Calculated properties

intermetallic Pd9Au2Zn (space group P4/mmm, No. 123) by r2SCAN+D3(BJ)-ATM → density of states within about 0.4 eV of the Fermi energy 0.995 states/eV per atom
intermetallic TaNb2Mo3(010) (space group Amm2, No. 38), 4.8 Å slab by HSEsol → density of states within about 0.2 eV of the Fermi energy 0.535 states/eV per atom
Y3NO3 (space group R-3m, No. 166), neutral yttrium monovacancy (next to 2 N and 4 O), supercell size: 28 atoms by DFT (PBEsol) (remark: doubtful: the moment doesn't fit the electron count, so bands are partly filled on this k-mesh) → net spin magnetic moment per cell 2.489 μ_B, max. atomic spin moment ms 0.669 μ_B
intermetallic IrCoNi2Al4 (space group I4mm, No. 107), neutral aluminum on the iridium site, relative to the pure elements, supercell of 32 atoms by DFT-LDA (remark: doubtful: it includes the strain energy of another functional's geometry) → formation energy 2.1 eV
Hg2Zn5Se2Te5 (space group P1, No. 1), bismuth atom occupying a mercury lattice site (next to 4 Te), 1-in-4 replacement by hybrid DFT (HSE06) → calculated largest eigenvalue gap in the neighborhood of the Fermi level 0.857 eV, calculated electronic gap between occupied and empty levels 0.000 eV
tantalum tungsten molybdenum carbide (TaWMo2C4) (space group P3m1, No. 156), (11-20) surface plane, 5.8 Å slab by r2SCAN+SOC (remark: doubtful: it includes the strain energy of another functional's geometry) → specific surface energy 3.5 J/m2
indium bismuth phosphide (In8Bi7P) (space group Imm2, No. 44) by DFT (PBEsol) → atomic volume 38 A^3/atom
intermetallic W4Ni9(10-11) (space group R-3m, No. 166), 7.9 Å slab by MEAM (force field) → specific surface energy 2.2 J/m2
ruthenium zinc oxide (RuZnO4) (space group P2/c, No. 13) by DFT (r2SCAN) → closest atom–atom distance 1.810 Å
intermetallic Rh3Ni (space group I4/mmm, No. 139), neutral rhodium monovacancy (site 1 of 2), 32-atom supercell, Rh-rich conditions by DFT (PBEsol) → formation energy 2.3 eV
Y3Au4Ga2 (space group C2/m), (010) surface, 9.0 Å film by hybrid DFT (HSE06) → density of states within about 0.2 eV of the Fermi energy 0.498 states/eV per atom
Pb5STe2Se2 (space group Imm2, No. 44) by DFT (r2SCAN) → calculated E_gap 0.7 eV
intermetallic V2PtNi8 (space group C2/m, No. 12) by DFT (PBEsol) → closest atom–atom distance 2.421 Å
calcium indium germanide (CaInGe) (space group P6_3/mmc, No. 194), titanium atom occupying a calcium lattice site (next to 6 Ge), 1-in-12 replacement by DFT (PBEsol) (remark: doubtful) → substitutional energy 2.4 eV
intermetallic SrLaAu3(110) (space group Cmcm, No. 63), 7.9 Å slab by DFT (PBEsol) → density of states within about 0.2 eV of the Fermi energy 0.660 states/eV per atom
intermetallic MgHf2Ir3 (space group P4/mmm, No. 123) by hybrid DFT (HSE06) (remark: doubtful: it includes the strain energy of another functional's geometry) → formation energy from the elements -0.9 eV per atom
Ti2N2S (space group Cmc21), (010) surface, 11.8 Å film by hybrid DFT (HSE06) → calculated smallest valence-to-conduction band gap at the same k-point 2.625 eV
intermetallic TiAu2Al(110) (space group Fm-3m, No. 225), 9.0 Å slab by DFT (r2SCAN) → E_vac − EF 4.6 eV
Pb6SnTe7 (space group R-3), P substituting for Te (next to 5 Pb and 1 Sn), 1 in 14 by PET-MAD-S 1.6 (machine-learned potential) → substitutional energy 1.1 eV
zirconium titanium nitride (Zr5Ti3N8) (space group P4/mmm, No. 123) by DFT (PBEsol) → density of states within about 0.4 eV of the Fermi energy 0.372 states/eV per atom, Voigt–Reuss–Hill shear modulus 173.6 GPa, VRH-averaged elastic modulus E 429.5 GPa, second-order elastic constant C11 496.9 GPa, second-order elastic constant C12 212.6 GPa, second-order elastic constant C13 109.0 GPa
nickel gold antimonide (NiAu2Sb6) (space group P-31m, No. 162), (11-20) surface plane, 13.6 Å slab by hybrid DFT (HSE06) → calculated E_gap 0.0 eV
intermetallic Ni2AgAl3 (space group P4/mmm, No. 123) by DFT (PBEsol) → atomic volume 13 A^3/atom
calcium copper silicide (Ca3Cu4Si2) (space group C2/m, No. 12) by PET-OMat-S (machine-learned potential) → bulk modulus K 53 GPa
Hf2FeIr2CuGa2 (space group P-4m2), Zr substituting for Hf, 25% Zr by DFT-LDA (remark: doubtful: the cells may differ in a second way, such as a distortion that only some of them made, so their differences needn't come from the stated change) → net spin magnetic moment per cell 1.003 μ_B, max. atomic spin moment ms 0.592 μ_B
V4MoPt5 (space group P4/mmm), (101) surface, 10.6 Å film by AM05 (remark: doubtful: it includes the strain energy of another functional's geometry) → specific surface energy 3.1 J/m2
scandium copper selenide (Sc2CuSe) (space group P2_1/m, No. 11), nitrogen atom occupying a selenium lattice site, 1-in-8 replacement by BEEF-vdW → density of states within about 0.4 eV of the Fermi energy 0.727 states/eV per atom
intermetallic Fe6Pt5Ni (space group Immm, No. 71), neutral iron monovacancy (next to 4 Fe, 2 Ni and 6 Pt), relative to the pure elements, supercell of 36 atoms by BEEF-vdW (remark: doubtful: it includes the strain energy of another functional's geometry) → formation energy 1.4 eV
CsHSe (space group R3m, No. 160), neutral selenium monovacancy, relative to the pure elements, supercell of 36 atoms by SevenNet-0 (machine-learned potential) → formation energy 2.0 eV
Sc2MnNi2 (space group C2/m), neutral Mn-on-Sc antisite, 30-atom cell, from the pure elements by MACE-MPA-0 (machine-learned potential) → formation energy 1.4 eV
Ta4AlC3 MAX phase, copper atom occupying an aluminum lattice site, Cu doping level: 25% by DFT (PBEsol) → density of states within about 0.4 eV of the Fermi energy 0.323 states/eV per atom
CdAs2 (space group P41212), (001) surface, 15.5 Å film by DFT (PBEsol) → ionization energy 4.7 eV
A15 Mo3Ge, palladium atom occupying a germanium lattice site, 1-in-8 replacement by optB88-vdW → density of states within about 0.4 eV of the Fermi energy 0.515 states/eV per atom